Calculated properties

[r²SCAN ΔSCF] sandwich of non-crystalline Al2O3 between molybdenum (110) slabs enriched in oxygen by 6.2 atoms per nm², Mo atom (bonded to 1 Si at 2.50 Å and 12 Mo at 2.68 to 3.14 Å; bonded to the added Si; 2.3 Å into the electrode from the electrode's outer plane) at Si on Mo's site (0.3 Å into the electrode from the electrode's outer plane) in a stack (remark: atoms' shifts narrowly missed their lab check; one small model of the interface; the stack has a lower, rebuilt form): Mo 3d core-level shift relative to the same atom in the defect-free structure = -0.18 eV
[PBEsol ΔSCF on r²SCAN geometries] 2H-MoS2, Re-Se pair (Re_Mo–Se_S), 2H polytype, at the measured lattice, charge +1, atom: Mo with 5 S at 2.40 Å and 1 Se at 2.52 Å, 2.5 Å from the defect (remark: such values missed their lab check, which had only other elements): Mo 3d XPS chemical shift relative to the defect-free host = 0.38 eV